## a shorted capacitor of polar (Pca21) Hf0.5Zr0.5O2 (001) between Ti-ended TiC(111) electrodes, 8 cation planes thick, ordered alloy, rock-salt TiC strained to fit the film, abrupt single-domain model, polarization counted from cubic fluorite, polarized from bottom to top, with one O moved from the film's outermost layer into the electrode at the top interface, one per 79 Å², neutral cell, planes counted from the interface that the polarization points away from
r2SCAN+rVV10 results
remark: not checked against measurements; an electrode reconstructed; the defect may be spread over several sites; the film became distorted at an interface
LDOS at EF (cation plane 7): 0.063 per eV per cation
LDOS at EF (cation plane 8): 0.26 per eV per cation

## short-circuited RuO₂(100)/Pca2_1-Hf₀.₅Zr₀.₅O₂(001)/RuO₂(100) heterostructure with each electrode terminated by its O plane, 8 cation planes thick, ordered alloy, rutile RuO2 strained to fit the film, abrupt single-domain model, polarization counted from cubic fluorite, with 1/2 O added and 1/2 H added for each outermost cation at its top interface, polarized toward the top interface, planes counted from the interface that the polarization points away from
r2SCAN+rVV10 results
remark: not checked against measurements
LDOS at EF (cation plane 7): 0.0019 per eV per cation
LDOS at EF (cation plane 8): 0.029 per eV per cation

## short-circuited TiN(111)/Pca2_1-Hf₀.₅Zr₀.₅O₂(001)/TiN(111) heterostructure with each electrode terminated by its Ti plane, 8 cation planes thick, ordered alloy, rock-salt TiN strained to fit the film, abrupt single-domain model, polarization counted from cubic fluorite, polarized from bottom to top, with one O moved from the film's outermost layer into the electrode at the top interface, one per 79 Å², neutral cell, planes counted from the interface that the polarization points away from
r2SCAN+rVV10 results
remark: not checked against measurements; an electrode reconstructed; the defect may be spread over several sites; the film became distorted at an interface
LDOS at EF (cation plane 7): 0.076 per eV per cation
LDOS at EF (cation plane 8): 0.23 per eV per cation

## (0001)-oriented wurtzite Al₀.₆₇Sc₀.₃₃N between shorted (110)-oriented molybdenum electrodes, 8 cation planes thick, ordered alloy with zigzag chains of the rarer cation, bcc Mo strained to fit the film, abrupt single-domain model, polarized from bottom to top, with one N vacancy in the layer of cation plane 4 from the bottom, one per 83 Å², neutral cell, planes counted from the interface that the polarization points away from
r2SCAN+rVV10 results
remark: not checked against measurements
LDOS at EF (cation plane 7): 0.012 per eV per cation
LDOS at EF (cation plane 8): 0.057 per eV per cation

## a shorted capacitor of polar (Pca21) Hf0.5Zr0.5O2 (001) between Mo(110) electrodes, 8 cation planes thick, ordered alloy, bcc Mo strained to fit the film, abrupt single-domain model, polarization counted from cubic fluorite, with Sc in place of all the outermost cations and 1/2 O removed for each outermost cation at its top interface, polarized toward the top interface, planes counted from the interface that the polarization points away from
r2SCAN+rVV10 results
remark: not checked against measurements; the film became distorted at an interface
LDOS at EF (cation plane 7): 0.011 per eV per cation
LDOS at EF (cation plane 8): 0.12 per eV per cation

## metal-ferroelectric-metal stack of (001)-oriented P4mm BaTiO₃ and Pt(001) electrodes at zero bias, d = 17 cation planes, BaO termination, fcc Pt coherently strained to it, sharp single-domain model, top-interface terminal cations entirely La, polarization away from the top interface, plane 1 at the interface P points away from
r2SCAN+rVV10 results
remark: not checked against measurements
LDOS at EF (cation plane 7): 2.2e-06 per eV per cation
LDOS at EF (cation plane 8): 3.8e-06 per eV per cation
LDOS at EF (cation plane 9): 1.7e-07 per eV per cation
LDOS at EF (cation plane 10): 3.5e-06 per eV per cation
LDOS at EF (cation plane 11): 1.1e-07 per eV per cation
LDOS at EF (cation plane 12): 4.7e-05 per eV per cation

## short-circuited TiN(111)/Pca2_1-ZrO₂(001)/TiN(111) heterostructure with each electrode terminated by its Ti plane, 8 cation planes thick, rock-salt TiN strained to fit the film, abrupt single-domain model, polarization counted from cubic fluorite, with 1/2 H added for each outermost cation at its top interface, polarized toward the top interface, planes counted from the interface that the polarization points away from
r2SCAN+rVV10 results
remark: not checked against measurements
LDOS at EF (cation plane 7): 0.059 per eV per cation
LDOS at EF (cation plane 8): 0.30 per eV per cation

## MFM capacitor at V = 0 (film: Pca21 Hf₀.₅Zr₀.₅O₂ (001), both electrodes: Ti (0001)), 8 cation planes thick, ordered alloy, hcp Ti strained to fit the film, abrupt single-domain model, polarization counted from cubic fluorite, polarized from bottom to top, with one O moved from the film's outermost layer into the electrode at the top interface, one per 79 Å², neutral cell, planes counted from the interface that the polarization points away from
r2SCAN+rVV10 results
remark: not checked against measurements; the film became distorted at an interface
LDOS at EF (cation plane 7): 0.068 per eV per cation
LDOS at EF (cation plane 8): 0.24 per eV per cation

## wurtzite Ga₀.₆₇Sc₀.₃₃N(0001) sandwiched between short-circuited Zr(0001) electrodes, 8 ML (cation planes), minority cation in zigzag chains, hcp Zr strained in-plane to the film, single domain, plane index counted from the interface P points away from
r2SCAN+rVV10 results
remark: not checked against measurements; an interface reacted
LDOS at EF (cation plane 7): 0.096 per eV per cation
LDOS at EF (cation plane 8): 0.33 per eV per cation

## short-circuited IrO₂(100)/Pca2_1-Hf₀.₅Zr₀.₅O₂(001)/IrO₂(100) heterostructure with each electrode terminated by its O plane, 8 cation planes thick, ordered alloy, rutile IrO2 strained to fit the film, abrupt single-domain model, polarization counted from cubic fluorite, with 1 O removed for each outermost cation at its top interface, polarized toward the top interface, planes counted from the interface that the polarization points away from
r2SCAN+rVV10 results
remark: not checked against measurements; some inner layers became tetragonal or distorted; an electrode reconstructed
LDOS at EF (cation plane 7): 0.0039 per eV per cation
LDOS at EF (cation plane 8): 0.076 per eV per cation

## MFM capacitor at V = 0 (film: Pca21 ZrO₂ (001), both electrodes: W (110)), 8 cation planes thick, bcc W strained to fit the film, abrupt single-domain model, polarization counted from cubic fluorite, with 1/2 O added for each outermost cation at its top interface, polarized away from the top interface, planes counted from the interface that the polarization points away from
r2SCAN+rVV10 results
remark: not checked against measurements
LDOS at EF (cation plane 7): 0.0080 per eV per cation
LDOS at EF (cation plane 8): 0.20 per eV per cation